Computed values

When the (001) surface of LaZrTe3 (space group C2/m) (9.4 Å film) is calculated with HSE12s, the average DOS within approximately ±0.2 eV of the Fermi level is 0.489 states/eV per atom. We ran DFT-LDA on the (100) Ta2Ge surface (space group Pnma) (10.2 Å film) and found that its average DOS within approximately ±0.2 eV of the Fermi level is 0.605 states/eV per atom.